Calculated properties

[r2SCAN] antiperovskite La3InN (Pm-3m, #221): magnetic moment per atom = 0.00 μ_B/atom